DFT results

Formula  Symmetry  Case  Theory  Result
Ge2IrO48Si21  C2  -  r2SCAN  density 3.06 g/cm³; energy above competing phases 69 meV/atom; cohesive energy 6.23 eV/atom
iron aluminum silicide (Fe5AlSi4)  P4/mmm  -  r2SCAN  energy of the cheapest swap of two unlike atoms -0.54 eV
scandium titanium nitride (Sc3TiN4)  Cmmm  -  r2SCAN  formation energy -2.1 eV per atom
intermetallic PtCd2In  P6_3/mmc  -  r2SCAN+rVV10  volume 20 Å³ per atom
zinc beryllium oxide (ZnBeO2)  Pna2_1  -  r2SCAN+rVV10  density-of-states mass of the electrons 0.39 mₑ; density-of-states mass of the holes 2.99 mₑ; electrons' least distance to the next band, among the states near their edge 3.40 eV; electron mass in the lightest direction 0.37 mₑ; electron mass in the heaviest direction 0.43 mₑ; distance from the electrons' edge to the other spin's 0.00 eV
rubidium magnesium chloride (Rb4MgCl6)  R-3c  (11-20) facet  r2SCAN+rVV10  surface energy 0.2 J/m²
BaNd2S4  Pnma  neutral S vacancy, S-rich  r2SCAN+rVV10  formation energy 4.4 eV
thallium thorium selenide (Tl2ThSe3)  P2_1/m  (20-1) facet  r2SCAN+rVV10  surface energy 0.3 J/m²